formula; space group; system; method; remark; result
anatase titanium dioxide; I4_1/amd; Zn replacing Ti, total spin moment of 1 μB in the -1 charge state and 0 μB in the -2 charge state; DD-r2SCAN; "one charge is never the lowest (negative U); from an extrapolated curve; such barriers missed their lab check, and real ones can be far lower"; Marcus barrier height for electron trapping at the defect with charge -1 0.29 eV
beta-gallium oxide; -; Pb replacing Ga, on Ga bonded to 6 O at 2.00 Å on average, magnetization 0 μB per cell at charge +1 and 1 μB per cell at charge 0; DD-r2SCAN; "one charge is never the lowest (negative U); the host also self-traps holes; from an extrapolated curve; such barriers missed their lab check, and real ones can be far lower"; Marcus hole-capture barrier, q = 0 1.54 eV
zinc-blende silicon carbide; -; W replacing Si, total spin moment of 0 μB in the +2 charge state and 1 μB in the +1 charge state; DFT (r2SCAN); such barriers missed their lab check, and real ones can be far lower; "Marcus barrier height for electron trapping at the defect with charge +2 0.31 eV; classical activation energy for hole capture at charge +1, from the CC diagram 0.23 eV; Marcus hole-capture barrier, q = +1 0.23 eV"
ordered Hf0.5Zr0.5O2; Pc; Rh replacing Hf, total spin moment of 0 μB in the -1 charge state and 1 μB in the -2 charge state; hybrid DFT (HSE06); such barriers missed their lab check, and real ones can be far lower; Marcus barrier height for electron trapping at the defect with charge -1 0.06 eV
C; Fd-3m; S on C's site next to interstitial H, net spin 0 μB at charge +1 and 1 μB at charge 0; DD-r2SCAN; such barriers missed their lab check, and real ones can be far lower; Marcus barrier height for electron trapping at the defect with charge +1 0.50 eV
α-gallium nitride; -; pair made of Zn replacing Ga and Be replacing Ga, total spin moment of 1 μB in the -1 charge state and 0 μB in the -2 charge state; DFT (r2SCAN); "the pair isn't bound at some charges; from an extrapolated curve; such barriers missed their lab check, and real ones can be far lower"; "Marcus barrier height for electron trapping at the defect with charge -1 1.72 eV; classical activation energy for hole capture at charge -2, from the CC diagram 0.22 eV; Marcus hole-capture barrier, q = -2 0.14 eV"
IGZO; P2/m; pair made of Li replacing Zn and Al replacing Ga, cation-ordered cell, M = 1 μB at charge 0, M = 0 μB at charge -1; hybrid DFT (HSE06); "the pair isn't bound at some charges; the carrier changes its orbital on the way; from an extrapolated curve; such barriers missed their lab check, and real ones can be far lower"; "Marcus barrier height for electron trapping at the defect with charge 0 0.49 eV; classical activation energy for hole capture at charge -1, from the CC diagram 0.05 eV; Marcus hole-capture barrier, q = -1 0.07 eV"
zinc-blende GaAs; F-43m; Sn on Ga's site next to a vacancy of Ga, net spin 2 μB at charge 0 and 1 μB at charge -1; DD-r2SCAN; "the carrier changes its orbital on the way; such barriers missed their lab check, and real ones can be far lower"; "Marcus barrier height for electron trapping at the defect with charge 0 1.61 eV; Marcus hole-capture barrier, q = -1 0.09 eV"
silicon-I; -; pair made of N at an interstitial site and a Bi substitutional, total spin moment of 1 μB in the +1 charge state and 0 μB in the 0 charge state; DD-r2SCAN; "other motions may carry the capture; such barriers missed their lab check, and real ones can be far lower"; Marcus barrier height for electron trapping at the defect with charge +1 0.17 eV
α-alumina; -; pair made of H at an interstitial site and Mg replacing Al, net spin moment: 0 μB for charge 0, 1 μB for charge -1, metastable defect configuration for charge 0; DD-r2SCAN; "one charge is never the lowest (negative U); other motions may carry the capture; one vibration describes it poorly; from an extrapolated curve; such barriers missed their lab check, and real ones can be far lower"; Marcus hole-capture barrier, q = -1 0.41 eV